monoclinic NbTaC in Pm
functional: PET-OMat-S (machine-learned potential)
B$_0$: 220 GPa

thortveitite-type zinc pyrophosphate
functional: vdW-DF2
ΔE$_f$: -2.1 eV/atom
experimental value: Zn2P2O7 (C2/c): formation enthalpy -600 kcal/mol (single crystal, 298.15 K)

orthorhombic AlSc$_3$N$_4$ in Pmmm
functional: DFT (PBE)
volume: 11 Å^3/atom

orthorhombic Ag$_2$H$_2$PCl in Amm2
functional: PBE+D3(BJ)
volume: 15 Å^3/atom

monoclinic Zn$_5$MgO$_6$ in Cm, (001)-plane biaxial strain: +1.6%
functional: rigid-ion Morse (force field)
energy difference ΔE with respect to the unstrained lattice: 2.947 meV atom⁻¹
average in-plane stress (tensile positive): 2.383 GPa

GaIn$_3$Te$_4$, 2D sheet, strained -3% along both in-plane axes
functional: hybrid DFT (HSE06)
theoretical bandgap energy: 2.1 eV

monoclinic VTa$_3$C$_4$ in P2$_1$/m, (001)-plane biaxial strain: +1%
functional: DFT (PBEsol)
near-Fermi-level density of states (DOS, window half-width ≈ 0.4 eV): 0.387 states/eV per atom
energy difference ΔE with respect to the unstrained lattice: 4.066 meV atom⁻¹
average in-plane stress (tensile positive): 6.215 GPa

CdZn4Se5 in I-4m2
functional: DFT-LDA
volume: 23 Å^3/atom

orthorhombic MoW in Cmmm, (010)-plane biaxial strain: +1%
functional: PET-OMat-S (machine-learned potential)
volume: 16 Å^3/atom

iridium
functional: GFN1-xTB (tight binding)
isotropic aggregate V$_P$: 4.129 km s⁻¹
transverse acoustic velocity v$_T$ in polycrystalline form: 2.277 km s⁻¹
elastic-constant Debye temperature T$_D$: 304.7 K
experimental value: longitudinal speed of sound 5.38 km/s (298 K), transverse speed of sound 3050 m/s (fcc), Debye temperature 425 K (A1)

gold
functional: PET-OMat-S (machine-learned potential)
isotropic aggregate V$_P$: 2.722 km s⁻¹
transverse acoustic velocity v$_T$ in polycrystalline form: 0.389 km s⁻¹
elastic-constant Debye temperature T$_D$: 50.62 K
experimental value: longitudinal speed of sound 3280 m/s (fcc, 293 K), transverse speed of sound 1200 m/s, or 1.2 km/s (293 K, hard-drawn), Debye temperature 165 K (fcc)

rhombohedral Sb$_2$Te$_2$S in R3m
functional: DFT-LDA
B$_0$: 49 GPa

orthorhombic GaCo$_5$Pr$_3$ in Imma
functional: DFT (PBE)
lattice parameter a: 6.724 angstrom
cell parameter along the b axis: 13.53 angstrom
lattice parameter c: 7.401 angstrom

NbWMo2S8 in Pmm2
functional: GFN1-xTB (tight binding)
remark: without LO-TO splitting
maximum zone-center phonon frequency (no LO-TO splitting): 426 1/cm

monoclinic silver sulfide in P2$_1$/m
functional: DFT (PBEsol)
crystal density: 7.069 g/cc
average distance from each atom to its closest neighbor: 2.416 angstrom
lattice parameter a: 4.180 angstrom
cell parameter along the b axis: 7.211 angstrom
lattice parameter c: 4.180 angstrom
cell angle beta (conventional cell): 112.5 °
experimental value: Ag2S (acanthite, P21/c): density 7.2 g/cm³

monoclinic CrWB$_8$ in C2/m
functional: DFT (PBEsol)
volume: 8 Å^3/atom